{"compound": "Au₂CdSiS₃Te", "space_group": "Cm", "method": "DFT-HSE06", "shortest distance from Au to its first shell of neighbours [Å]": 2.350, "longest distance from Au to its first shell of neighbours [Å]": 2.414}
{"compound": "MgCd₂ZnS₄", "space_group": "P4̄2m", "method": "DFT-r2SCAN", "lowest optical phonon at the zone centre (negative if imaginary) [cm⁻¹]": 57.22}
{"compound": "AmI₃ (americium triiodide)", "space_group": "P6₃/m", "method": "PBEsol+SOC", "remark": "doubtful", "density of states within about 0.2 eV of the Fermi level [states/eV per atom]": 1.533}
{"compound": "HgBeS₂", "space_group": "R3m", "method": "DFT-r2SCAN", "energy of formation [eV per atom]": -0.56}
{"compound": "RbKNaAgF₆", "space_group": "F4̄3m", "method": "SevenNet-0 (machine-learned potential)", "remark": "without LO-TO splitting", "top optical phonon [cm⁻¹]": 459}
{"compound": "Re₃VS₄Te₄", "space_group": "R3m", "method": "DFT-HSE06", "density of states within about 0.4 eV of the Fermi level [states/eV per atom]": 0.286}
{"compound": "C₂H₃P", "space_group": "Cmc2₁", "method": "r²SCAN+rVV10", "volume [Å³ per atom]": 12.9}
{"compound": "Sc2Hf3Fe", "space_group": "P63/mmc", "method": "DFT-PBEsol", "remark": "without LO-TO splitting", "top optical phonon [cm⁻¹]": 261}
{"compound": "In₆P₃AsSb₂", "space_group": "P3m1", "system": "uniaxial strain ε = +2% along [0001]", "method": "OFR2", "energy relative to the unstrained cell [meV/atom]": 3.787, "uniaxial stress, positive in tension [GPa]": 1.730}
{"compound": "C₆Br₆", "space_group": "P2₁/c", "method": "HSE06+D3(BJ)", "computed smallest direct gap [eV]": 3.571}
{"compound": "CaPdAl₄", "space_group": "Cmcm", "method": "PET-OMat-S (machine-learned potential)", "energy of formation [eV per atom]": -0.49}
{"compound": "Sn₄Se₅", "space_group": "I4/m", "system": "+4.5% shear deformation between [100] and [001]", "method": "revTPSS", "computed band gap [eV]": 0.00}
{"compound": "D022 NbPd₃", "method": "SOGGA", "density of states within about 0.2 eV of the Fermi level [states/eV per atom]": 0.453, "mean Fermi velocity [10⁵ m/s]": 4.634}
{"compound": "ordered MnGa₀.₂₅Al₀.₇₅", "space_group": "Pmmm", "system": "ferromagnetic", "method": "WC", "net moment [μB per atom]": 1.21}
{"compound": "C16H6Cl2N4", "space_group": "P21/c", "system": "at 4 GPa", "method": "RS-DDH", "computed smallest direct gap [eV]": 2.561}
{"compound": "CrRh₃", "space_group": "Pm3̄m", "system": "tetrahedral spin order", "method": "DFT-PBEsol", "lattice constant a [Å]": 3.739, "density [g/cm³]": 11.46, "mean distance to the nearest neighbour [Å]": 2.644}
{"compound": "TiW₂", "space_group": "P6₃/mmc", "method": "DFT-HSE06", "computed band gap [eV]": 0.00}
{"compound": "La₂Ni₄CuSi₃", "space_group": "P4̄m2", "system": "(110)-plane biaxial strain: -1.5%", "method": "LAK", "computed band gap [eV]": 0.00}
{"compound": "V₂Pt₂Se₅Te₃", "space_group": "P3m1", "method": "r²SCAN+rVV10", "energy of formation [eV per atom]": -0.50}
{"compound": "Pt3Cu4", "space_group": "R3m", "method": "DFT-r2SCAN", "volume [Å³ per atom]": 13.4}
{"compound": "BaSr2Zn3O6", "space_group": "C2", "method": "MACE-MPA-0 (machine-learned potential)", "bulk modulus [GPa]": 82}
{"compound": "Ba₃ZnP₂O", "space_group": "P4/mmm", "method": "DFT-PBEsol", "volume [Å³ per atom]": 30.1}
{"compound": "Sr₂Zr₃O₈", "space_group": "C2/m", "system": "at a pressure of 4 GPa", "method": "DFT-HSE06", "longest distance from Zr to its first shell of neighbours [Å]": 2.209, "change in volume [%]": -3.291}
{"compound": "Pd₂Pt₆Si", "space_group": "Immm", "system": "uniaxial strain ε = -1.5% along [010]", "method": "DFT-PBEsol", "density of states within about 0.2 eV of the Fermi level [states/eV per atom]": 1.008, "energy relative to the unstrained cell [meV/atom]": 2.690, "uniaxial stress, positive in tension [GPa]": -4.155}